Simulation summary

MgTlO$_6$Br (space group P312, trigonal) (using the MgTlO$_6$I cell parameters) was studied in r²SCAN, where its average DOS within approximately ±0.2 eV of the Fermi level equals 0.465 states/eV per atom, its arithmetic mean of the Voigt and Reuss shear moduli equals 37.08 GPa, its VRH-averaged elastic modulus E equals 98.75 GPa, its elastic tensor component C$_{11}$ equals 193.3 GPa, its elastic tensor component C$_{12}$ equals 76.35 GPa and its elastic tensor component C$_{13}$ equals 49.48 GPa.